First-principles data

Calculations on Ag substituting for Co in Co2FeAl (space group Fm-3m) (1 in 16) with PBEsol+DMFT yield a maximum PM-phase persistent d-shell moment of 2.526 Bohr magnetons and a maximum short-time (τ = 0) d-shell moment of 2.745 Bohr magnetons.

With PBEsol+DMFT, we obtain for Al-site In (In_Al) in L12 TiAl₃ (space group Pm-3m) (1-in-24 replacement) a maximum PM-phase persistent d-shell moment of 0.179 Bohr magnetons and a maximum short-time (τ = 0) d-shell moment of 1.655 Bohr magnetons.

Calculations on HfTiO₄ (space group Pnc2) with PBEsol+DMFT yield a maximum PM-phase persistent d-shell moment of 0.000 Bohr magnetons and a maximum short-time (τ = 0) d-shell moment of 1.160 Bohr magnetons.

Calculations on CuZrI6 (space group C2) with PBEsol+DMFT yield a maximum PM-phase persistent d-shell moment of 0.025 Bohr magnetons and a maximum short-time (τ = 0) d-shell moment of 0.223 Bohr magnetons.

With PBEsol+DMFT, we obtain for Ir-site Cu (Cu_Ir) (site 2 of 3) in Ca₂MnIr₄P₃ (space group P-4m2) (25% Cu-doped) (remark: not the ground state) a maximum PM-phase persistent d-shell moment of 3.059 Bohr magnetons and a maximum short-time (τ = 0) d-shell moment of 3.326 Bohr magnetons.

With PBEsol+DMFT, we obtain for I substituting for Se (next to 1 Ag and 3 Cr) in Cr4AgZnSe8 (space group I-4m2) (1 in 16) a maximum PM-phase persistent d-shell moment of 3.320 Bohr magnetons and a maximum short-time (τ = 0) d-shell moment of 3.529 Bohr magnetons.

Calculations on W substituting for Fe in FeIr3 (space group P4/mmm) (1 in 8) with PBEsol+DMFT yield a maximum PM-phase persistent d-shell moment of 1.486 Bohr magnetons and a maximum short-time (τ = 0) d-shell moment of 2.275 Bohr magnetons.

Calculations on Ba-site Y (Y_Ba) in BaTiO₃ (space group P2₁/m) (1-in-6 replacement) with PBEsol+DMFT yield a maximum PM-phase persistent d-shell moment of 0.881 Bohr magnetons and a maximum short-time (τ = 0) d-shell moment of 1.406 Bohr magnetons.

Calculations on a neutral missing Zr atom (V_Zr) in LiZrRhPb (space group F-43m) (32-site supercell) with PBEsol+DMFT yield a maximum PM-phase persistent d-shell moment of 0.044 Bohr magnetons and a maximum short-time (τ = 0) d-shell moment of 1.192 Bohr magnetons.

With PBEsol+DMFT, we obtain for a neutral Nb vacancy (site 2 of 2) in TaNb4VN6 (space group R3) (48-atom cell) a maximum PM-phase persistent d-shell moment of 0.579 Bohr magnetons and a maximum short-time (τ = 0) d-shell moment of 1.780 Bohr magnetons.

With PBEsol+DMFT, we obtain for lacunar spinel V₄GeSe₈ a maximum PM-phase persistent d-shell moment of 0.907 Bohr magnetons, a maximum short-time (τ = 0) d-shell moment of 2.022 Bohr magnetons and a m*/m_band of 2.174.

Calculations on NiAu₂Zn₂ (space group C2/m) with PBEsol+DMFT yield a maximum PM-phase persistent d-shell moment of 0.116 Bohr magnetons, a maximum short-time (τ = 0) d-shell moment of 0.933 Bohr magnetons and a m*/m_band of 1.313.

With PBEsol+DMFT, we obtain for the Ir₅Rh₄ (100) surface (space group I4/mmm) (4.0-Å-thick slab) a maximum PM-phase persistent d-shell moment of 0.238 Bohr magnetons, a maximum short-time (τ = 0) d-shell moment of 1.316 Bohr magnetons and a m*/m_band of 1.191.

With PBEsol+DMFT, we obtain for Mn substituting for Ge (site 2 of 2) in Ge3N4 (space group P31c) (1 in 12) a maximum PM-phase persistent d-shell moment of 2.904 Bohr magnetons and a maximum short-time (τ = 0) d-shell moment of 3.152 Bohr magnetons.

With PBEsol+DMFT, we obtain for Si-site Ni (Ni_Si) (site 1 of 2) in 9R-BaSiO₃ (8.33% Ni-doped) a maximum PM-phase persistent d-shell moment of 0.016 Bohr magnetons and a maximum short-time (τ = 0) d-shell moment of 1.164 Bohr magnetons.

Calculations on a (001) slab of CoNi₂Al₂ (around 7 Å in thickness, indices relative to the ordered structure's axes, outermost Ni exchanged for Pt) with PBEsol+DMFT yield a maximum PM-phase persistent d-shell moment of 0.228 Bohr magnetons, a maximum short-time (τ = 0) d-shell moment of 1.305 Bohr magnetons and a m*/m_band of 1.212.

With PBEsol+DMFT, we obtain for Mo-site Nb (Nb_Mo) in VTaMo₂O₁₀ (space group P4mm) (1-in-4 replacement) a maximum PM-phase persistent d-shell moment of 0.885 Bohr magnetons and a maximum short-time (τ = 0) d-shell moment of 1.623 Bohr magnetons.

Calculations on Ti-site Hf (Hf_Ti) in Ti₂Cr₂AlC₃ (space group P6₃/mmc) (25% Hf-doped) with PBEsol+DMFT yield a maximum PM-phase persistent d-shell moment of 0.775 Bohr magnetons and a maximum short-time (τ = 0) d-shell moment of 2.059 Bohr magnetons.

With PBEsol+DMFT, we obtain for Y₃IrCuNiAl₃ (space group P-6) a maximum PM-phase persistent d-shell moment of 0.041 Bohr magnetons, a maximum short-time (τ = 0) d-shell moment of 1.008 Bohr magnetons and a m*/m_band of 1.022.

With PBEsol+DMFT, we obtain for N-site O (O_N) (next to 1 B) in La₂YNi₂B₂N₃ (space group I4/mmm) (1-in-15 replacement) a maximum PM-phase persistent d-shell moment of 0.024 Bohr magnetons and a maximum short-time (τ = 0) d-shell moment of 0.784 Bohr magnetons.

With PBEsol+DMFT, we obtain for an ultrathin sheet of Cu₂Sb₂S₅ (space group C2/m) (2L) a maximum PM-phase persistent d-shell moment of 0.029 Bohr magnetons, a maximum short-time (τ = 0) d-shell moment of 0.454 Bohr magnetons and a m*/m_band of 1.013.

With PBEsol+DMFT, we obtain for Fe₂Co₃Ge (space group P-3m1) a maximum PM-phase persistent d-shell moment of 2.573 Bohr magnetons and a maximum short-time (τ = 0) d-shell moment of 2.776 Bohr magnetons.

With PBEsol+DMFT, we obtain for Ni2VP3 (space group Pmc21) a maximum PM-phase persistent d-shell moment of 0.131 Bohr magnetons, a maximum short-time (τ = 0) d-shell moment of 1.802 Bohr magnetons and a m*/m_band of 1.176.

Calculations on Rb₂TiF₅ (space group Immm) with PBEsol+DMFT yield a maximum PM-phase persistent d-shell moment of 0.975 Bohr magnetons and a maximum short-time (τ = 0) d-shell moment of 1.209 Bohr magnetons.